DFT results

harmonic transition-state theory on optB88-vdW//rev-vdW-DF2 gives (CH3)3CNH2(ads) → CH3C(CH2)(CH3)NH2(ads) + H(ads) on Mo(110) at a PF3 precoverage of 3.6 nm⁻² (cell cross-section 1.12 nm^2) (remark: the same calculation in rev-vdW-DF2 missed its lab check on clean surfaces' barriers; may be too fast, as any rise to the separated fragments isn't counted) a log10 of the forward rate constant in s⁻¹ at 200 °C of 6.7, a log10 of the forward rate constant in s⁻¹ at 300 °C of 7.8 and a log10 of the forward rate constant in s⁻¹ at 400 °C of 8.5.
harmonic transition-state theory on r2SCAN+rVV10//rev-vdW-DF2 predicts that AlH3* dissociation to AlH2* + H* on the IrAl(110) surface exposing both Al and Ir (remark: the same calculation in rev-vdW-DF2 missed its lab check on barriers; a bond is so stretched that an adsorbate may be little more than its pieces) has a log10 of the forward rate constant in s⁻¹ at 200 °C of 12.1, a log10 of the forward rate constant in s⁻¹ at 300 °C of 12.3, a log10 of the forward rate constant in s⁻¹ at 400 °C of 12.5 and a log10 k_b (s⁻¹ per site, unit coverages) at 300 °C of 10.1.
harmonic transition-state theory on rev-vdW-DF2 gives the reaction SiF2(CH3)2* → SiF(CH3)2* + F* on Ru(0001) (remark: this method missed its lab check on barriers; DFT didn't follow the whole path) a log10 of the forward rate constant in s⁻¹ at 200 °C of 4.0, a log10 of the forward rate constant in s⁻¹ at 300 °C of 5.4, a log10 of the forward rate constant in s⁻¹ at 400 °C of 6.4, a log10 k_b (s⁻¹ per site, unit coverages) at 300 °C of 8.9 and a common logarithm of the reaction probability per molecule striking the surface from the gas at 300 °C of -7.2.
harmonic transition-state theory on rev-vdW-DF2 predicts that the reaction CCCCC* → CCCC* + C* on Si-terminated CoSi2(111) (remark: this method missed its lab check on barriers; the surface itself rearranges; the barrier may be far too high, as the path may not begin at the reactant's lowest pose) has a log10 of the forward rate constant in s⁻¹ at 200 °C of -2.0, a log10 of the forward rate constant in s⁻¹ at 300 °C of 0.7, a log10 of the forward rate constant in s⁻¹ at 400 °C of 2.6 and a log10 k_b (s⁻¹ per site, unit coverages) at 300 °C of 9.6.
harmonic transition-state theory on RPBE//rev-vdW-DF2 predicts that the reaction Ru(Me-amd)* → Ru* + Me-amd* on Al-terminated RuAl(100) (Me-amd: N,N'-dimethylacetamidinate) has a log10 of the forward rate constant in s⁻¹ at 200 °C of 5.9, a log10 of the forward rate constant in s⁻¹ at 300 °C of 6.9, a log10 of the forward rate constant in s⁻¹ at 400 °C of 7.6 and a log10 k_b (s⁻¹ per site, unit coverages) at 300 °C of -3.2.
harmonic transition-state theory on rev-vdW-DF2 gives the elementary step TiCl4* + H* → TiCl3* + HCl* on N/Ti-terminated TiN(100) (remark: this method missed its lab check on barriers; the saddle is only one stage's, and another may be higher; freeing the products takes more than this barrier; DFT didn't follow the whole path; a reactant or product has no intact minimum) a log10 of the forward rate constant in s⁻¹ at 200 °C, per site at unit coverages of -8.0, a log10 of the forward rate constant in s⁻¹ at 300 °C, per site at unit coverages of -4.2 and a log10 of the forward rate constant in s⁻¹ at 400 °C, per site at unit coverages of -1.5.
harmonic transition-state theory on r2SCAN+rVV10//rev-vdW-DF2 gives SiHCH3* dissociation to SiCH3* + H* on the CoSi(100) surface exposing both Co and Si (remark: the same calculation in rev-vdW-DF2 missed its lab check on barriers; the slab's lower magnetic state isn't used) a log10 of the forward rate constant in s⁻¹ at 200 °C of 9.5, a log10 of the forward rate constant in s⁻¹ at 300 °C of 10.2 and a log10 of the forward rate constant in s⁻¹ at 400 °C of 10.8.
harmonic transition-state theory on optB88-vdW//rev-vdW-DF2 gives CH3CH(CH3)NC(CH3)O* + O* → CH3CH(CH2)NC(CH3)O* + OH* on Co(0001) (remark: the same calculation in rev-vdW-DF2 missed its lab check on barriers) a log10 of the forward rate constant in s⁻¹ at 200 °C, per site at unit coverages of -2.3, a log10 of the forward rate constant in s⁻¹ at 300 °C, per site at unit coverages of 0.3, a log10 of the forward rate constant in s⁻¹ at 400 °C, per site at unit coverages of 2.2 and a log10 k_b (s⁻¹ per site, unit coverages) at 300 °C of 4.0.
harmonic transition-state theory on RPBE//rev-vdW-DF2 gives the reaction Ni(EtCp)2* + O* → Ni(cyclo[C(CHCH3)CHCHCHCH])(EtCp)* + OH* on Ni(111) (remark: the barrier may be too low, as DFT didn't follow the whole path) a log10 of the forward rate constant in s⁻¹ at 200 °C, per site at unit coverages of 2.6, a log10 of the forward rate constant in s⁻¹ at 300 °C, per site at unit coverages of 4.4, a log10 of the forward rate constant in s⁻¹ at 400 °C, per site at unit coverages of 5.6 and a log10 k_b (s⁻¹ per site, unit coverages) at 300 °C of 5.4.
harmonic transition-state theory on rev-vdW-DF2 gives SiBrI3(ads) → SiBrI2(ads) + I(ads) on hexagonal MoSi2(10-11) (Si termination) (remark: this method missed its lab check on barriers) a log10 of the forward rate constant in s⁻¹ at 200 °C of 8.5, a log10 of the forward rate constant in s⁻¹ at 300 °C of 9.3, a log10 of the forward rate constant in s⁻¹ at 400 °C of 9.9 and a common logarithm of the reaction probability per molecule striking the surface from the gas at 300 °C of -2.3.
harmonic transition-state theory on r2SCAN+rVV10//rev-vdW-DF2 gives *CF2C(O)CHC(CF3)O → *CF2C(O)CHC(CF2)O + *F over Cu(111) (remark: the same calculation in rev-vdW-DF2 missed its lab check on barriers) a log10 of the forward rate constant in s⁻¹ at 200 °C of 4.4, a log10 of the forward rate constant in s⁻¹ at 300 °C of 5.9, a log10 of the forward rate constant in s⁻¹ at 400 °C of 7.0 and a log10 k_b (s⁻¹ per site, unit coverages) at 300 °C of 5.4.
harmonic transition-state theory on RPBE//rev-vdW-DF2 gives the reaction Ni(CO)4* → Ni(CO)3* + CO* on Ni/Si-terminated NiSi(111) precovered with 5.2 Si per nm² (1.16 nm² cell) (remark: the surface itself rearranges; an adsorbed state may be short-lived; the barrier may be far too high, as the top wasn't joined to the reactant; no saddle, as the path falls straight to the products; the reactant is unbound in this method, so this means little) a log10 of the forward rate constant in s⁻¹ at 200 °C of 13.0, a log10 of the forward rate constant in s⁻¹ at 300 °C of 13.1 and a log10 of the forward rate constant in s⁻¹ at 400 °C of 13.1.
harmonic transition-state theory on rev-vdW-DF2 predicts that the reaction W(OH)F4* → WF4* + OH* on W(110) (remark: this method missed its lab check on barriers) has a log10 of the forward rate constant in s⁻¹ at 200 °C of 10.7, a log10 of the forward rate constant in s⁻¹ at 300 °C of 10.9, a log10 of the forward rate constant in s⁻¹ at 400 °C of 11.1 and a log10 k_b (s⁻¹ per site, unit coverages) at 300 °C of 6.8.
harmonic transition-state theory on r2SCAN+rVV10//rev-vdW-DF2 predicts that the reaction CH3CNCH* → CH3CNC* + H* on Ni-terminated δ-Ni2Si(100) (axes b < a < c) (remark: the same calculation in rev-vdW-DF2 missed its lab check on barriers) has a log10 of the forward rate constant in s⁻¹ at 200 °C of 7.7, a log10 of the forward rate constant in s⁻¹ at 300 °C of 8.6, a log10 of the forward rate constant in s⁻¹ at 400 °C of 9.2 and a log10 k_b (s⁻¹ per site, unit coverages) at 300 °C of 8.2.
harmonic transition-state theory on optB88-vdW//rev-vdW-DF2 gives the reaction MoCp(NH)* → Mo(NH)* + (Cp)* on Mo/N-terminated β-Mo2N(001) (remark: the same calculation in rev-vdW-DF2 missed its lab check on barriers; the saddle has no imaginary mode on a rigid slab; close to its periodic image, so may depend on the cell's size; a much lower path may exist; DFT didn't follow the whole path) a log10 of the forward rate constant in s⁻¹ at 200 °C of -5.7, a log10 of the forward rate constant in s⁻¹ at 300 °C of -2.5 and a log10 of the forward rate constant in s⁻¹ at 400 °C of -0.3.
harmonic transition-state theory on rev-vdW-DF2 predicts that Al–ligand bond scission in adsorbed Al(CH3CH(CH2)CH3)3Cl yielding surface-bound Al(CH3CH(CH2)CH3)2Cl and CH3CH(CH2)CH3 fragments on Al/Sc-terminated Al3Sc(111) (remark: this method missed its lab check on barriers) has a log10 of the forward rate constant in s⁻¹ at 200 °C of 4.8, a log10 of the forward rate constant in s⁻¹ at 300 °C of 6.2, a log10 of the forward rate constant in s⁻¹ at 400 °C of 7.2 and a log10 k_b (s⁻¹ per site, unit coverages) at 300 °C of -0.6.
harmonic transition-state theory on RPBE//rev-vdW-DF2 predicts that the breakup of surface-bound SiH2I into surface-bound SiHI and H fragments on (021)-oriented, Si-terminated C49 TiSi2 (crystal axes chosen so that a < c < b) has a log10 of the forward rate constant in s⁻¹ at 200 °C of 7.3, a log10 of the forward rate constant in s⁻¹ at 300 °C of 8.3, a log10 of the forward rate constant in s⁻¹ at 400 °C of 9.1 and a log10 k_b (s⁻¹ per site, unit coverages) at 300 °C of 5.9.
harmonic transition-state theory on optB88-vdW//rev-vdW-DF2 predicts that the reaction Ir(acac)(CO)2* → Ir(acac)(CO)* + CO* on Ir(111) (acac: acetylacetonate) (remark: the same calculation in rev-vdW-DF2 missed its lab check on barriers) has a log10 of the forward rate constant in s⁻¹ at 200 °C of 7.3, a log10 of the forward rate constant in s⁻¹ at 300 °C of 8.1, a log10 of the forward rate constant in s⁻¹ at 400 °C of 8.6, a log10 k_b (s⁻¹ per site, unit coverages) at 300 °C of 6.8 and a common logarithm of the reaction probability per molecule striking the surface from the gas at 300 °C of 0.0.
harmonic transition-state theory on optB88-vdW//rev-vdW-DF2 predicts that CH3N(CH3)NH* → N(CH3)2* + NH* on the N-terminated ε-TaN(10-11) surface (remark: the same calculation in rev-vdW-DF2 missed its lab check on barriers) has a log10 of the forward rate constant in s⁻¹ at 200 °C of 11.8, a log10 of the forward rate constant in s⁻¹ at 300 °C of 12.2, a log10 of the forward rate constant in s⁻¹ at 400 °C of 12.4 and a log10 k_b (s⁻¹ per site, unit coverages) at 300 °C of -12.2.
harmonic transition-state theory on r2SCAN+rVV10//rev-vdW-DF2 predicts that the reaction CH3CH2CHC* → CH3CHCHC* + H* on Si-terminated ZrSi2(021) (axes c < a < b) (remark: the same calculation in rev-vdW-DF2 missed its lab check on barriers) has a log10 of the forward rate constant in s⁻¹ at 200 °C of 3.8, a log10 of the forward rate constant in s⁻¹ at 300 °C of 5.3, a log10 of the forward rate constant in s⁻¹ at 400 °C of 6.4 and a log10 k_b (s⁻¹ per site, unit coverages) at 300 °C of 0.8.
harmonic transition-state theory on RPBE//rev-vdW-DF2 gives the elementary step CH2CH* + * → CH2C* + H* on Mo5Si3(110) with Si termination (remark: the barrier may be too low, as DFT didn't follow the whole path) a log10 of the forward rate constant in s⁻¹ at 200 °C of 5.2, a log10 of the forward rate constant in s⁻¹ at 300 °C of 6.5, a log10 of the forward rate constant in s⁻¹ at 400 °C of 7.5 and a log10 k_b (s⁻¹ per site, unit coverages) at 300 °C of 3.9.
harmonic transition-state theory on rev-vdW-DF2 gives splitting of Co(PF2)(PF3)* into Co(PF2)* + PF3* on the mixed aluminum/cobalt-terminated CoAl(110) surface (remark: this method missed its lab check on barriers; the saddle has no imaginary mode on a rigid slab; an earlier saddle may be higher) a log10 of the forward rate constant in s⁻¹ at 200 °C of 10.5, a log10 of the forward rate constant in s⁻¹ at 300 °C of 10.8, a log10 of the forward rate constant in s⁻¹ at 400 °C of 11.1 and a log10 k_b (s⁻¹ per site, unit coverages) at 300 °C of 10.1.
harmonic transition-state theory on rev-vdW-DF2 predicts that HCOOH(ads) → COOH(ads) + H(ads) on Rh(111) at a CO precoverage of 6.0 nm⁻² (cell cross-section 1.01 nm^2) (remark: this method missed its lab check on clean surfaces' barriers) has a log10 of the forward rate constant in s⁻¹ at 200 °C of 7.0, a log10 of the forward rate constant in s⁻¹ at 300 °C of 7.8, a log10 of the forward rate constant in s⁻¹ at 400 °C of 8.3 and a log10 k_b (s⁻¹ per site, unit coverages) at 300 °C of 4.6.
harmonic transition-state theory on RPBE//rev-vdW-DF2 predicts that the reaction B2* → 2 B* on Al-terminated θ-CuAl2(001) (remark: the saddle has no imaginary mode on a rigid slab; the surface itself rearranges; the barrier may be too low, as DFT didn't follow the whole path) has a log10 of the forward rate constant in s⁻¹ at 200 °C of 2.5, a log10 of the forward rate constant in s⁻¹ at 300 °C of 4.4, a log10 of the forward rate constant in s⁻¹ at 400 °C of 5.7 and a log10 k_b (s⁻¹ per site, unit coverages) at 300 °C of 4.6.